Simulation summary

- Al1 Cr1 Pt1 [P63/mmc]: r2SCAN+DMFT at 600 K with a fixed double counting, paramagnetic, with an assumed rate for phonons resistivity at 600 K by DMFT 107 μΩ cm, Seebeck coefficient at 600 K by DMFT 2.3 μV/K
- Bi2RuO6 [P42/mnm]: r2SCAN+DMFT at 600 K, paramagnetic, with an assumed rate for phonons resistivity at 600 K by DMFT 222 μΩ cm, Seebeck coefficient at 600 K by DMFT 6.1 μV/K
- Cu3 Mn2 O4 Se4 Sr4 [Ibam]: PBEsol+DMFT at 600 K, paramagnetic, with an assumed rate for phonons resistivity at 600 K by DMFT 1763 μΩ cm
- Os [Fm-3m]: r2SCAN+DMFT at 600 K with a fixed double counting, paramagnetic, with an assumed rate for phonons (remark: with mostly assumed scattering) resistivity at 600 K by DMFT 7.00 μΩ cm, Seebeck coefficient at 600 K by DMFT 2.2 μV/K
- Pt1 V7 [Im-3m]: r2SCAN+DMFT at 600 K with a fixed double counting, paramagnetic, with an assumed rate for phonons (remark: with mostly assumed scattering) resistivity at 600 K by DMFT 31 μΩ cm, Seebeck coefficient at 600 K by DMFT -12.7 μV/K
- Co6 Fe5 Si1 [Immm]: r2SCAN+DMFT at 600 K with a fixed double counting, paramagnetic, with an assumed rate for phonons resistivity at 600 K by DMFT 124 μΩ cm, paramagnet's Seebeck coefficient at 600 K by DMFT -15 μV/K
- B2 Co1 Fe1 [P21/m]: r2SCAN+DMFT at 600 K with a fixed double counting, paramagnetic, with an assumed rate for phonons (remark: with mostly assumed scattering) resistivity at 600 K by DMFT 121 μΩ cm
- Fe2MnAl [I4/mmm]: r2SCAN+DMFT at 600 K with a fixed double counting, paramagnetic, with an assumed rate for phonons resistivity at 600 K by DMFT 114 μΩ cm, paramagnet's Seebeck coefficient at 600 K by DMFT -1 μV/K
- Fe1 Zn2 [I4/mmm], double counting: fixed, bands: r2scan, kelvin: 600: r2SCAN+DMFT at 600 K with a fixed double counting, paramagnetic, with an assumed rate for phonons resistivity at 600 K by DMFT 121 μΩ cm